{"formula": "free-standing β-Ga2O3 (100) slab (C2/m phase) with 6 cation layers", "case": "indexed on a 12.2 × 3.0 × 5.8 Å cell, 2×1 cell, bare, doped with 1 Mg for Ga and 1 interstitial H per 35 Å² cell, dopants in the outermost cation layer", "xc": "r2SCAN on r2SCAN+rVV10 geometries", "remark": "the same calculation in r2SCAN+rVV10 missed its lab check", "segregation energy relative to the film centre, negative if favourable [eV per Mg]": -0.407}
{"formula": "freestanding (101)-oriented tetragonal Hf0.5Zr0.5O2 (P42/nmc) thin film with a thickness of 6 cation layers", "case": "indices on the 3.6×3.6×5.2 Å cell, Hf/Zr in alternate planes, no passivation, 1 Mg_Hf and 1 V_O per 45 Å² supercell, dopants in the top cation layer", "xc": "r2SCAN on r2SCAN+rVV10 geometries", "remark": "the same calculation in r2SCAN+rVV10 missed its lab check; the doped film is only metastable; includes the doped film's leaving its phase with the dopants in the middle", "segregation energy relative to the film centre, negative if favourable [eV per Mg]": -0.061}